Calculated properties

* amorphous InGaZnO4 (cooled at 3 K/ps), Ga atom (with a share of the trapped electrons; neighbours O at 1.89, 1.89 and 1.99 Å; nearest metal Zn at 2.50 Å; 1.43 Å from the defect) at an O vacancy holding one H (charge -1; as H on metal; the missing O was bonded to 2 Ga and 1 Zn; nearest metals Zn at 1.4 Å, Ga at 1.4 Å, Ga at 2.0 Å, Zn at 3.4 Å and Zn at 3.7 Å): LAK ΔSCF on r2SCAN geometries (remark: not checked against measurements; a learned potential made the glass; it may ionize in a larger cell; metals trap two of the electrons, and in HSE06 such forms are almost never as stable as charge +1; without the cell's charged background, about 0.2 eV higher per unit of positive charge) Ga 2p core-level shift (CLS) from the mean Ga binding energy in the pristine film -0.83 eV